{"compound": "Hf4PtS8TeSe", "system": "freestanding sheet", "method": "r2SCAN+rVV10", "remark": "doubtful: the cell and its end members may not have kept one structure", "mixing energy relative to isostructural Hf4PtS8Se2 and Hf4PtS8Te2 sheets [meV/atom]": 0.860}